DFT results

Sc2SiSe in R-3m by DFT (PBEsol) -> room-temperature resistivity 22.9 uOhm cm
RuNiGaMg in Pmmm, no. 47 by DFT (PBEsol) -> room-temperature resistivity 9.5 uOhm cm
Ti3Al in I4/mmm, on the lattice of Ti3In by DFT (PBEsol) -> room-temperature resistivity 57.8 uOhm cm [measured: unstrained Ti3Al (P63/mmc): resistivity 210 μΩ cm]
TiNbB4 in Pmma, no. 51, 2:2 superlattice by DFT (PBEsol) -> room-temperature resistivity 8.0 uOhm cm
Li2BaMg2Ga2 in R-3m, no. 166 by r2SCAN meta-GGA -> room-temperature resistivity 43.6 uOhm cm
BaIrNiAg in R3m, no. 160 by r2SCAN meta-GGA -> room-temperature resistivity 19.9 uOhm cm
NbRuNiCu in Pmmm, no. 47 by DFT (PBEsol) -> room-temperature resistivity 12.3 uOhm cm
Y2Sc in Cmcm, no. 63, same cell size and shape as La2Sc by DFT (PBEsol) -> room-temperature resistivity 81.1 uOhm cm